First-principles data

| Formula | Symmetry | Case | Functional | Remark | Formation energy [eV] |
|---|---|---|---|---|---|
| hexagonal MoNb2TiN4 | P-6m2 | neutral niobium vacancy (VNb), 32-atom cell, chemical potentials of the pure elements | SevenNet-0 (machine-learned potential) | - | 2.2 |
| orthorhombic ordered Sn0.75Si0.25O2 | Cmmm | neutral oxygen vacancy (VO) (next to 3 Sn), 24-atom cell, chemical potentials of the pure elements | DFT-PBEsol | doubtful: it includes the strain energy of another functional's geometry | 4.2 |
| rhombohedral Hf2CS | R-3m | neutral hafnium-on-sulfur antisite (HfS), 28-atom cell, chemical potentials of the pure elements | DFT-PBE | - | 8.0 |
| galena (lead sulfide) | - | neutral oxygen interstitial defect (O_i), Pb-rich limit, 32-atom supercell | SevenNet-l3i5 (machine-learned potential) | - | -0.3 |
| Hf2Ti5IrSi8 | Pm | neutral Ti vacancy (site 3 of 5), 32-atom cell, from the pure elements | PET-MAD-S 1.6 (machine-learned potential) | - | 3.0 |
| rhombohedral ordered In1.5Al0.5O3 | R3 | neutral aluminum-on-indium antisite (AlIn) (site 1 of 3), 40-atom cell, chemical potentials of the pure elements | SevenNet-l3i5 (machine-learned potential) | - | -2.7 |
| rhombohedral Al2GaInO6 | R3 | neutral aluminum-on-gallium antisite (AlGa), 40-atom cell, chemical potentials of the pure elements | MACE-MPA-0 (machine-learned potential) | - | -2.8 |
| Cr3Si-type OsMo3 | - | neutral molybdenum vacancy (VMo), Mo-rich limit, 32-atom supercell | DFT-PBEsol | - | 2.6 |
| low cristobalite (silica) | - | neutral oxygen vacancy (VO), O-rich limit, 24-atom supercell | WC | doubtful: it includes the strain energy of another functional's geometry | 5.0 |
| tetragonal Pt2Si (diplatinum silicide) | I4/mmm | neutral silicon vacancy (VSi), Si-rich limit, 24-atom supercell | DFT-PBEsol | - | 2.9 |
| H-phase AlTi2C | - | neutral aluminum-on-titanium antisite (AlTi), 32-atom cell, chemical potentials of the pure elements | DFT (LDA) | doubtful: it includes the strain energy of another functional's geometry | 1.8 |
| hexagonal TiO2 (titanium dioxide) | P6222 | neutral oxygen vacancy (VO), O-rich limit, 27-atom supercell | MACE-MPA-0 (machine-learned potential) | - | 5.6 |